DFT results

Crystal & System & Theory & Remark & Segregation energy relative to a substitutional site in bulk Cu (negative = favorable segregation) [eV] \\
\hline
Ni impurity at the Σ7 (321)[-111] symmetric tilt grain boundary of face-centered cubic Cu & solute swapped for a Cu atom 3.4 Å from the plane of the boundary, one per 0.96 nm² of boundary area & r²SCAN & this method missed its lab check & 0.02 \\